Computed values

1. SnPt₁₁Al₄ (space group P4/mmm), pair arrangement: intermediate: r2SCAN meta-GGA unit-cell edge length a 7.909 angstrom, cell parameter along the c axis 7.716 angstrom, minimum Sn–Sn separation 3.858 angstrom
2. CaCu₂Ga₃ (space group P6/mmm), Pd_Cu center, 1 out of 12: r2SCAN meta-GGA unit-cell edge length a 5.325 angstrom, cell parameter along the c axis 4.065 angstrom, average nearest-neighbor distance at the 6-coordinate dopant site 2.582 angstrom, change in cell volume per atom 0.691 %
3. BaVNiAs₂ (space group I4̄m2), Co_Ni center, 1 out of 5: r2SCAN meta-GGA unit-cell edge length a 4.007 angstrom, cell parameter along the c axis 13.22 angstrom, average nearest-neighbor distance at the 4-coordinate dopant site 2.430 angstrom, change in cell volume per atom -0.036 %
4. MnCoGe (space group P6₃/mmc), Ru_Co center, 1 out of 12: DFT (PBEsol) unit-cell edge length a 4.044 angstrom, cell parameter along the c axis 5.028 angstrom, average nearest-neighbor distance at the 11-coordinate dopant site 2.581 angstrom, change in cell volume per atom 1.265 %
5. TmPtP (space group P6̄m2): DFT (PBEsol) unit-cell edge length a 4.059 angstrom, cell parameter along the c axis 3.915 angstrom, mass density 11.74 g cm⁻³, mean nearest-neighbour (NN) spacing 2.580 angstrom, minimum nearest-neighbour distance 2.343 angstrom
6. Ag₃Cu₂Al₃ (space group P3m1): r2SCAN meta-GGA unit-cell edge length a 2.844 angstrom, cell parameter along the c axis 17.46 angstrom, mass density 7.221 g cm⁻³, mean nearest-neighbour (NN) spacing 2.676 angstrom, minimum nearest-neighbour distance 2.510 angstrom
7. MoCoP (space group Pnma): r2SCAN meta-GGA unit-cell edge length a 5.775 angstrom, b-axis length 3.716 angstrom, cell parameter along the c axis 6.672 angstrom
8. AgCuSn (space group F4̄3m): r2SCAN meta-GGA unit-cell edge length a 6.125 angstrom
9. LaIrPdAs₂ (space group P4/nmm): r2SCAN meta-GGA unit-cell edge length a 4.424 angstrom, cell parameter along the c axis 9.834 angstrom
10. ilmenite-type cadmium metastannate, Ru_Cd center, 1 out of 8: r2SCAN meta-GGA unit-cell edge length a 5.477 angstrom, cell parameter along the c axis 14.93 angstrom, average nearest-neighbor distance at the 6-coordinate dopant site 2.204 angstrom, change in cell volume per atom -1.386 %
11. δ-AuSn (space group P63/mmc), Zn substituting for Au, 1 in 16: r2SCAN meta-GGA unit-cell edge length a 4.371 angstrom, cell parameter along the c axis 5.537 angstrom, average nearest-neighbor distance at the 8-coordinate dopant site 2.829 angstrom, change in cell volume per atom -0.408 %
12. Mo2RhCo (space group Pmmm): DFT (PBEsol) unit-cell edge length a 2.676 angstrom, b-axis length 3.769 angstrom, cell parameter along the c axis 5.324 angstrom, mass density 10.94 g cm⁻³, mean nearest-neighbour (NN) spacing 2.605 angstrom, avg. distance from Mo to its 12 NNs 2.668 angstrom